Simulation summary

| crystal | case | method | A_iso(¹³C) [MHz] | dipolar ¹³C hyperfine coupling constant T (A∥ = a_iso + 2T) [MHz] | Voronoi spin population of the atom [electrons] |
|---|---|---|---|---|---|
| 4H-SiC | Au_i defect, 4H polytype, charge +2, spin 1/2, about Cs symmetry, nucleus: C with 4 Si at 1.86 to 1.89 Å, 2.85 Å from the atom with the most spin, mean of 2 alike | PBEsol on HSE06 geometries | 8.28 | 5.33 | 0.049 |